{"compound": "orthorhombic Sc2Pt3Si2", "space_group": "Pbam", "system": "p-type transport", "method": "HSE06 + SOC", "Seebeck coefficient at 300 K (doping 1e+18 per cm³) [μV/K]": 16, "Seebeck coefficient at 300 K (doping 1e+19 per cm³) [μV/K]": 16, "Seebeck coefficient at 300 K (doping 1e+20 per cm³) [μV/K]": 16, "Seebeck coefficient at 300 K (doping 1e+21 per cm³) [μV/K]": 12}
{"compound": "beta-GaS", "space_group": "P63/mmc", "system": "at 600 K", "method": "r²SCAN+rVV10", "median speed (heat carriers along the worst direction) [km/s]": 1.5, "median lifetime (heat carriers along the worst direction) [ps]": 44}